First-principles data

Crystal & Space group & Method & Result \\
\hline
AgCa5O6 & C2/m & r²SCAN & electron density of states mass 22 m_e; effective density of conduction states at 300 K 2.7e+21 per cm³; distance to the next conduction band of its spin 3.12 eV; hole mass 2.3 m_e; hole density of states mass 8.1 m_e; effective density of valence states at 300 K 5.8e+20 per cm³ \\
fergusonite NbNdO4 & - & r²SCAN & electron density of states mass 1.7 m_e; effective density of conduction states at 300 K 5.5e+19 per cm³; distance to the next conduction band 0.10 eV; hole mass 2.2 m_e; hole density of states mass 2.9 m_e; effective density of valence states at 300 K 1.3e+20 per cm³ \\
Ca2VP3O11 & P21/c & r2SCAN+U & electron density of states mass 10 m_e; effective density of conduction states at 300 K 8.1e+20 per cm³; distance to the next conduction band of its spin 0.00 eV; distance to the conduction bottom of the other spin 1.27 eV; hole mass 43 m_e; hole density of states mass 12 m_e \\
Ti3ZrSr4O12 & P4/mmm & r²SCAN & electron density of states mass 1.3 m_e; effective density of conduction states at 300 K 3.7e+19 per cm³; distance to the next conduction band 0.04 eV; hole mass 2.3 m_e; hole density of states mass 6.0 m_e; effective density of valence states at 300 K 3.7e+20 per cm³ \\
HNO3 & P21/c & r2SCAN+rVV10 & electron density of states mass 7.9 m_e; effective density of conduction states at 300 K 5.6e+20 per cm³; distance to the next conduction band 0.00 eV; hole mass 8.1 m_e; hole density of states mass 15 m_e; effective density of valence states at 300 K 1.5e+21 per cm³ \\
FeNaAs & P4/nmm & r²SCAN & electron density of states mass 2.8 m_e; effective density of conduction states at 300 K 1.2e+20 per cm³; distance to the next conduction band of its spin 0.07 eV; hole mass 0.90 m_e; hole density of states mass 2.0 m_e; effective density of valence states at 300 K 7e+19 per cm³ \\
VTl2LiO4 & Cmc21 & r²SCAN & electron density of states mass 2.6 m_e; effective density of conduction states at 300 K 1e+20 per cm³; distance to the next conduction band 0.12 eV; hole mass 2.3 m_e; hole density of states mass 5.7 m_e; effective density of valence states at 300 K 3.5e+20 per cm³ \\
HfBr4 & P2/c & r2SCAN+rVV10 & electron density of states mass 5.5 m_e; effective density of conduction states at 300 K 3.3e+20 per cm³; distance to the next conduction band 0.00 eV; hole mass 1.9 m_e; hole density of states mass 2.8 m_e; effective density of valence states at 300 K 1.2e+20 per cm³ \\
CeBr3 & P63/m & r2SCAN+U & electron density of states mass 32 m_e; effective density of conduction states at 300 K 4.6e+21 per cm³; distance to the next conduction band of its spin 0.00 eV; distance to the conduction bottom of the other spin 0.89 eV; hole mass 29 m_e; hole density of states mass 17 m_e \\
Na8PbO6 & R-3 & r²SCAN & electron density of states mass 0.38 m_e; effective density of conduction states at 300 K 5.9e+18 per cm³; distance to the next conduction band 3.49 eV; hole mass 11 m_e; hole density of states mass 22 m_e; effective density of valence states at 300 K 2.6e+21 per cm³ \\
ZrP2S6 & Fdd2 & r2SCAN+rVV10 & electron density of states mass 5.4 m_e; effective density of conduction states at 300 K 3.2e+20 per cm³; distance to the next conduction band 0.00 eV; hole mass 2.2 m_e; hole density of states mass 5.0 m_e; effective density of valence states at 300 K 2.8e+20 per cm³ \\
ThNI & P4/nmm & r2SCAN+rVV10 & electron density of states mass 1.1 m_e; effective density of conduction states at 300 K 2.7e+19 per cm³; distance to the next conduction band 0.55 eV; hole mass 1.2 m_e; hole density of states mass 5.0 m_e; effective density of valence states at 300 K 2.8e+20 per cm³ \\
VLi2F4 & Imma & r2SCAN+U & electron density of states mass 0.70 m_e; effective density of conduction states at 300 K 1.5e+19 per cm³; distance to the next conduction band of its spin 0.67 eV; hole density of states mass 30 m_e; effective density of valence states at 300 K 4.1e+21 per cm³; distance to the next valence band of its spin 0.06 eV \\
Sn2Ti3Mn3O16 & Cm & r2SCAN+U & electron density of states mass 5.1 m_e; effective density of conduction states at 300 K 2.9e+20 per cm³; distance to the next conduction band of its spin 0.00 eV; hole mass 6.0 m_e; hole density of states mass 7.5 m_e; effective density of valence states at 300 K 5.1e+20 per cm³ \\
HfPtSr2O6 & P21/c & r²SCAN & electron density of states mass 2.4 m_e; effective density of conduction states at 300 K 9.3e+19 per cm³; distance to the next conduction band 0.00 eV; hole mass 3.0 m_e; hole density of states mass 6.7 m_e; effective density of valence states at 300 K 4.3e+20 per cm³ \\
Cu2In2Hf3Se8 & C2/m & r²SCAN & electron density of states mass 0.92 m_e; effective density of conduction states at 300 K 2.2e+19 per cm³; distance to the next conduction band 0.10 eV; hole mass 0.69 m_e; hole density of states mass 1.8 m_e; effective density of valence states at 300 K 6.2e+19 per cm³ \\
C4H5N5O4 & Pc & r2SCAN+rVV10 & electron density of states mass 7.5 m_e; effective density of conduction states at 300 K 5.2e+20 per cm³; distance to the next conduction band 0.05 eV; hole mass 2.9 m_e; hole density of states mass 2.7 m_e; effective density of valence states at 300 K 1.1e+20 per cm³ \\
BiBSe3O9 & P21/c & r²SCAN & electron density of states mass 2.6 m_e; effective density of conduction states at 300 K 1e+20 per cm³; distance to the next conduction band 0.00 eV; hole mass 2.4 m_e; hole density of states mass 2.8 m_e; effective density of valence states at 300 K 1.2e+20 per cm³ \\
K2Ce2US6 & C2/m & r2SCAN+rVV10 & electron density of states mass 14 m_e; effective density of conduction states at 300 K 1.3e+21 per cm³; distance to the next conduction band of its spin 0.21 eV; hole density of states mass 24 m_e; effective density of valence states at 300 K 3e+21 per cm³; distance to the next valence band of its spin 0.02 eV \\
Sn3PoS8 & R-3m & r2SCAN+rVV10 & electron density of states mass 0.73 m_e; effective density of conduction states at 300 K 1.6e+19 per cm³; distance to the next conduction band 0.00 eV; hole mass 0.96 m_e; hole density of states mass 3.9 m_e; effective density of valence states at 300 K 2e+20 per cm³ \\
ZrMgN2 & Pnma & r²SCAN & electron density of states mass 1.1 m_e; effective density of conduction states at 300 K 3e+19 per cm³; distance to the next conduction band 0.21 eV; hole mass 0.49 m_e; hole density of states mass 0.71 m_e; effective density of valence states at 300 K 1.5e+19 per cm³ \\
Ga3AlP4 & P-43m & r²SCAN & electron density of states mass 1.3 m_e; effective density of conduction states at 300 K 3.7e+19 per cm³; distance to the next conduction band 0.00 eV; hole mass 0.46 m_e; hole density of states mass 1.7 m_e; effective density of valence states at 300 K 5.4e+19 per cm³ \\
Cu3AsS3 & C2/c & r²SCAN & electron density of states mass 1.1 m_e; effective density of conduction states at 300 K 2.7e+19 per cm³; distance to the next conduction band 0.17 eV; hole mass 1.3 m_e; hole density of states mass 1.8 m_e; effective density of valence states at 300 K 6.2e+19 per cm³ \\
La4O4ICl3 & P4mm & r2SCAN+rVV10 & electron density of states mass 1.1 m_e; effective density of conduction states at 300 K 2.9e+19 per cm³; distance to the next conduction band 0.33 eV; hole mass 1.4 m_e; hole density of states mass 3.9 m_e; effective density of valence states at 300 K 1.9e+20 per cm³ \\